Computed values

- N on O's site near the interface of amorphous SiO2 on amorphous InGaZnO4, 2.5 Å into the amorphous InGaZnO4 from interface 1, at a site bonded to 1 Ga + 1 In + 1 Zn: HISS (remark: one site in one model; a metastable level in HSE06; the same calculation in HSE06 missed its lab check) 0/-1 CTL referenced to the VBM of amorphous InGaZnO4 2.33 eV